DFT results

formula  symmetry  system  functional  remark  energy cost of the most favourable interchange of two atoms of different species [eV]
Gd₃In₅  Cmcm  -  r²SCAN  -  1.28
orthorhombic triiron boride  Pnma  -  r²SCAN  -  2.44
ScCo₂Si₂  I4/mmm  elements: metals  r²SCAN  -  2.87
BaGa₂Te₄  Fddd  -  r2SCAN+rVV10  another defect is cheaper  3.32
B2 NiAl  Pm-3m  elements: metals  r²SCAN  -  2.38
V₂Sb  I4/mmm  elements: metals  r²SCAN  -  3.60
CuGa₃P₂Se₂  P4̄m2  -  r²SCAN  -  0.53
zinc-blende gallium arsenide  F4̄3m  elements: metals  r²SCAN  -  2.64
Mn3In3SnSbO12  R3  elements: metals  r2SCAN+U  -  0.08
ordered Ag₂Te₀.₅Se₂.₅  I4/m  -  r²SCAN  -  0.35
Sc₃CoSb₂  Pnma  -  r²SCAN  another defect is cheaper  2.82
BaCuScS₃  Cmcm  elements: metals  r²SCAN  -  2.34
Zr2Be15Al2  R-3m  elements: metals  r²SCAN  -  -0.13
CsAg₂VSe₃S  C2  elements: metals  r²SCAN  -  1.11
Ac₂Al₉  Cmcm  elements: metals  r²SCAN  another defect is cheaper  3.03
ScCuSb  P6₃mc  elements: metals  GGA-PBEsol  another defect is cheaper  2.77
HfFeSi₂  Pbam  elements: metals  r²SCAN  -  2.03
Co₂ZrAl  Fm3̄m  elements: metals  r²SCAN  -  2.13
L12 yttrium trialuminide  -  elements: metals  LDA  -  3.41
RbBa3NbO6  R-3c  elements: metals  r²SCAN  -  0.38
ordered AgAlSe₀.₅S₁.₅  C2  -  HSE06  -  1.94
Mn₂InTaO₆  R3  elements: metals  r2SCAN+U  -  0.11
Sc₈As₃Se₄  C2/m  -  r²SCAN  -  3.33
gadolinium titanium niobate  Pnc2  elements: metals  r²SCAN  -  0.07